First-principles data

1. coloradoite (HgTe), at 3 GPa: GGA-PBEsol calculated band gap 0.00 eV; vs expt.: HgTe (zincblende, F-43m) at ambient pressure: band gap 0.0 eV (298 K, zero-gap, direct)